DFT results

Crystal  Symmetry  System  Theory  Result
aluminum antimonide  P63mc  H interstitial defect  r²SCAN, against HSE06's band edges  donor ionization energy 1.13 eV; distance of the deepest charge transition level from the closer band edge 0.59 eV; acceptor transition level relative to the valence band maximum 0.59 eV; defect formation energy of interstitial hydrogen in the +1 charge state for EF at the top of the valence band 1.39 eV
MgBe2S3 (magnesium beryllium sulfide)  Cc  vanadium-for-Be substitution  r²SCAN, against HSE06's band edges  donor ionization energy 1.93 eV; energy depth of the deepest V-related level 1.93 eV; acceptor transition level relative to the valence band maximum 3.76 eV